{"compound": "PtPdTe2Se2", "space_group": "Pc, monoclinic", "method": "SCAN+rVV10", "calculated electronic gap between occupied and empty levels [eV]": 0.000}
{"compound": "MoVTe4", "space_group": "P-3m1, trigonal", "system": "neutral tellurium vacancy defect (site 2 of 4), periodic cell with 36 atoms", "method": "rVV10", "calculated electronic gap between occupied and empty levels [eV]": 0.000}
{"compound": "YInGeS4", "space_group": "P21, monoclinic", "system": "chlorine on the sulfur site (site 1 of 4), 1 of 16 replaced", "method": "BLYP", "calculated electronic gap between occupied and empty levels [eV]": 0.183}
{"compound": "ordered Sn0.125Ge0.875Se0.125Te0.875", "space_group": "P1, triclinic", "method": "PBEsol", "calculated electronic gap between occupied and empty levels [eV]": 0.024}
{"compound": "In7PAs4Sb2", "space_group": "R3m", "system": "neutral In vacancy (site 3 of 7), 42-atom cell", "method": "PBEsol", "remark": "doubtful: it relaxed to a cell whose proportions differ from the given one's by over 8%", "calculated electronic gap between occupied and empty levels [eV]": 0.000}
{"compound": "In2GaAl3P6", "space_group": "P3m1, trigonal", "system": "lead on the indium site (site 1 of 2), 1 of 6 replaced", "method": "HSE06", "calculated electronic gap between occupied and empty levels [eV]": 0.153, "maximum site-projected spin moment [μ_B]": 0.119}
{"compound": "Ge11Si", "space_group": "R3", "method": "GFN1-xTB (tight binding)", "calculated electronic gap between occupied and empty levels [eV]": 0.000}
{"compound": "K2NiF4-type Ca2SiO4", "space_group": "I4/mmm", "system": "Ru substituting for Ca, 1 in 10", "method": "PBEsol", "calculated electronic gap between occupied and empty levels [eV]": 0.647}
{"compound": "ordered Ge0.8Si0.2", "space_group": "Cm, monoclinic", "system": "neutral germanium vacancy defect (site 2 of 8), periodic cell with 50 atoms", "method": "r2SCAN", "calculated electronic gap between occupied and empty levels [eV]": 0.000}
{"compound": "SnSiTe3", "space_group": "P-1, triclinic", "method": "HSE06", "calculated electronic gap between occupied and empty levels [eV]": 0.136}
{"compound": "Pd2TlSe3", "space_group": "P-3m1, trigonal", "system": "lead on the thallium site, 1 of 6 replaced", "method": "HSE06", "calculated electronic gap between occupied and empty levels [eV]": 0.000}
{"compound": "cuprite cuprous oxide", "system": "rhenium on the copper site, 1 of 16 replaced", "method": "LDA", "calculated electronic gap between occupied and empty levels [eV]": 0.106}
{"compound": "chalcopyrite CdSnAs2", "space_group": "I-42d", "system": "Ag substituting for Sn, 1 in 8", "method": "HSE06", "calculated electronic gap between occupied and empty levels [eV]": 0.000}
{"compound": "In6PSb5", "space_group": "Cm", "system": "neutral P-on-Sb antisite (site 2 of 5), 36-atom cell", "method": "SCAN+rVV10", "calculated electronic gap between occupied and empty levels [eV]": 0.000}
{"compound": "ordered Cd0.5Zn0.5Se0.75Te0.25", "space_group": "Pm, monoclinic", "system": "arsenic on the selenium site (site 5 of 6), 1 of 12 replaced", "method": "LDA", "calculated electronic gap between occupied and empty levels [eV]": 0.000}
{"compound": "orthorhombic perovskite lanthanum gallate", "system": "titanium on the lanthanum site, 1 of 8 replaced", "method": "HSE06", "calculated electronic gap between occupied and empty levels [eV]": 3.089, "total spin magnetic moment of the cell [μ_B]": 1, "maximum site-projected spin moment [μ_B]": 0.833}
{"compound": "Ba2MgAs2", "space_group": "Cmc21, orthorhombic", "system": "rubidium on the barium site (7-fold site), 1 of 12 replaced", "method": "HSE06", "calculated electronic gap between occupied and empty levels [eV]": 0.000}
{"compound": "MgZn5SSe5", "space_group": "Cm, monoclinic", "system": "neutral zinc vacancy defect (site 1 of 5), periodic cell with 36 atoms", "method": "r²SCAN0", "remark": "doubtful: the k-mesh, or the interpolation on it, may be too coarse", "calculated electronic gap between occupied and empty levels [eV]": 0.208}
{"compound": "ordered Mo0.5W0.5STe", "space_group": "P-6m2, hexagonal", "system": "chromium on the molybdenum site, 1 of 4 replaced", "method": "HSE06", "calculated electronic gap between occupied and empty levels [eV]": 0.140}
{"compound": "BiAt", "space_group": "C2/m, monoclinic", "system": "selenium on the bismuth site (3-fold site), 1 of 12 replaced", "method": "LDA", "calculated electronic gap between occupied and empty levels [eV]": 0.000}
{"compound": "In6P2As3Sb", "space_group": "P-4m2, tetragonal", "method": "LDA", "calculated electronic gap between occupied and empty levels [eV]": 0.000}
{"compound": "K3NiO2", "space_group": "P42/mnm", "system": "neutral K vacancy (12-fold site), 24-atom cell", "method": "PBE0", "calculated electronic gap between occupied and empty levels [eV]": 2.079, "total spin magnetic moment of the cell [μ_B]": 5, "maximum site-projected spin moment [μ_B]": 1.465}
{"compound": "H6Cu3ZnO6Cl2", "space_group": "P-3m1", "system": "neutral O vacancy, 36-atom cell", "method": "GW (G0W0@r²SCAN)", "calculated electronic gap between occupied and empty levels [eV]": 2.372}
{"compound": "ordered Ta0.5Nb0.5P", "space_group": "C2, monoclinic", "system": "titanium on the tantalum site (site 2 of 2), 11.1% Ti doping", "method": "HSE06", "calculated electronic gap between occupied and empty levels [eV]": 0.000}